First-principles data

Q: What does HSE06 hybrid DFT give for an O3≡Si• dangling bond near the SiO2/Si0.75Ge0.25(110) interface, with the Si0.75Ge0.25 pseudomorphically strained to Si (4.3 Å into the amorphous SiO2 from interface 2, total charge 0, reaction: Si• + NH3 → Si-NH2 + H) (remark: one path at one site in one model; the bonds that change differ from those named; an end point may not be fully relaxed; not checked against measurements)?
A: The energy of the transition state relative to the neutral dangling bond alone and NH3 in the gas is 0.46 eV.

Task: estimate the LC-ωPBE result for a Si dangling bond with two Ge back bonds and one O back bond near the interface between a HfO2/SiO2 stack and Si0.75Ge0.25(001) strained to the Si lattice constant (0.4 Å into the Si0.75Ge0.25 from interface 4, the lower (001) face of Si0.75Ge0.25 against SiO2, total charge 0, reaction: Si• + NH3 → Si-NH2 + H) (remark: one path at one site in one model; the bonds that change differ from those named; the released atom ends up bonded, not free; a doubtful saddle; no saddle lies above both ends; not checked against measurements).
Answer: energy of the transition state relative to the neutral dangling bond alone and NH3 in the gas 0.27 eV

Task: estimate the LC-ωPBE result for a Si dangling bond (three O back bonds) near the SiO2/Si(001) interface (model 2) (2.6 Å into the amorphous SiO2 from interface 1, total charge 0, reaction: Si• + NH3 → Si-NH2 + H) (remark: one path at one site in one model; the released atom ends up bonded, not free; an end point may not be fully relaxed; a higher saddle may be missing; more than one step, with one saddle converged; not checked against measurements).
Answer: energy of the transition state relative to the neutral dangling bond alone and NH3 in the gas 0.98 eV

Q: What does LC-ωPBE give for Si dangling bond back-bonded to two N and one O near the Si4O5N2/Si(001) interface (1.9 Å into the amorphous Si4O5N2 from interface 1, total charge 0, reaction: Si• + NH3 → Si-NH2 + H) (remark: one path at one site in one model; the bonds that change differ from those named; the released atom ends up bonded, not free; not checked against measurements)?
A: The energy of the transition state relative to the neutral dangling bond alone and NH3 in the gas is 0.59 eV and the energy of the final state relative to the neutral dangling bond alone and NH3 in the gas is -0.97 eV.

Q: What does LC-ωPBE give for a near-interface dangling-bond defect on a Si atom bonded to three O atoms, in SiO2 on the polar (0001)/(000-1) surfaces of 4H-SiC (4.6 Å into the amorphous SiO2 from interface 1, the Si face, (0001), of 4H-SiC against SiO2, total charge 0, reaction: Si• + NH3 → Si-NH2 + H) (remark: one path at one site in one model; the bonds that change differ from those named; not checked against measurements)?
A: The energy of the transition state relative to the neutral dangling bond alone and NH3 in the gas is 0.80 eV and the energy of the final state relative to the neutral dangling bond alone and NH3 in the gas is 0.00 eV.

Task: estimate the r2SCAN+rVV10 result for a Ga dangling bond (backed by two As and one O) near the interface of Al2O3 on Ga-terminated GaAs(001) (0.5 Å into the GaAs from interface 2, the lower cation-terminated (001) face of GaAs against Al2O3, total charge 0, reaction: Ga• + NH3 → Ga-NH2 + H) (remark: one path at one site in one model; the released atom ends up bonded, not free; not checked against measurements).
Answer: energy of the transition state relative to the neutral dangling bond alone and NH3 in the gas 0.74 eV and energy of the final state relative to the neutral dangling bond alone and NH3 in the gas 0.35 eV